First-principles data

## gaseous Hf(OMe)2⁺, doublet, cation of: dimethoxohafnium
ωB97X-D3(BJ) results
Hirshfeld charge of the hafnium atom: 1.09 e
charge on each OCH3 ligand (Hirshfeld): -0.05 e
integrated spin density on the Hf atom (Hirshfeld partitioning): 0.97
net Hirshfeld spin per methoxy fragment: 0.01

## diffusion of the Al self-interstitial along the Σ3 (112)[1-10] symmetric tilt grain boundary in L12 Al3Sc
DFT-PBEsol results
remark: not checked against measurements
segregation energy of the defect from the Al3Sc lattice interior (negative = trapped at the boundary): -2.19 eV

## MeNH2 adsorbed on fluorinated α-Al2O3(0001), with 15.3 bridging F per nm², coverage 0.73 per nm², intact
HSE06-D3//r²SCAN+rVV10 results
remark: not checked against measurements
Ead (negative values indicate attraction to the surface): -0.28 eV

## a-Si3N4 (4.3 NH2/nm², 4.3 NH/nm²) vs. a-SiO2 (4.1 OH/nm²), initial uptake of tricarbonyl(trimethylenemethane)ruthenium after the inhibitor acetic acid (100 Pa; a layer with a one-molecule gap in each cell wherever it stays), precursor at 10 Pa
transition-state theory on ωB97M-V//r²SCAN+rVV10 (no better than guessing on published processes) results
remark: r2SCAN+rVV10 missed its lab check on sticking probabilities; first steps on ideal surfaces, not a film's selectivity; one patch of a glass that a learned potential made; the reference surface relaxed to a lower form; the slab has a lower form; this approach missed its lab check on selectivity; uptake on Si3N4 may be too low
log10 of the uptake rate ratio of Si3N4 to SiO2 at 150 °C: -0.8